Computed values

With DFT (r2SCAN), we obtain for SrSiF [R-3m] (at 300 K) a lattice thermal conductivity κ<sub>L</sub> of an individual 100 nm crystallite along the a axis of 6.2 W/(m·K), a phonon thermal conductivity in the b direction inside one 100 nm grain of 6.2 W/(m·K) and a lattice thermal conductivity along the c axis within a single 100 nm grain of 2.7 W/(m·K).
With r2SCAN + spin-orbit coupling, we obtain for holes in Li4NH [I41/a] a Seebeck coefficient at 600 K and a carrier concentration of 1e+18 cm⁻³ of 820 μV K⁻¹, a Seebeck coefficient at 600 K and a carrier concentration of 1e+19 cm⁻³ of 622 μV K⁻¹, a Seebeck coefficient at 600 K and a carrier concentration of 1e+20 cm⁻³ of 424 μV K⁻¹ and a Seebeck coefficient at 600 K and a carrier concentration of 1e+21 cm⁻³ of 227 μV K⁻¹.
With HSE06 + spin-orbit coupling, we obtain for conduction-band electrons in W<sub>2</sub>CuYO<sub>8</sub> [P-1] a Seebeck coefficient at 900 K and a carrier concentration of 1e+18 cm⁻³ of -745 μV K⁻¹, a Seebeck coefficient at 900 K and a carrier concentration of 1e+19 cm⁻³ of -547 μV K⁻¹, a Seebeck coefficient at 900 K and a carrier concentration of 1e+20 cm⁻³ of -349 μV K⁻¹ and a Seebeck coefficient at 900 K and a carrier concentration of 1e+21 cm⁻³ of -157 μV K⁻¹.
Calculations on BaSiP<sub>2</sub>O<sub>8</sub> [C2/m] with DFT (r2SCAN) yield a thermal expansion contribution to the band gap temperature coefficient at 300 K of -0.25 meV/K, a lattice expansion contribution to the zero-point renormalization of the band gap of -50 meV and an implicit (lattice dilation) shift of E<sub>g</sub> at 300 K from its static-lattice value of -100 meV.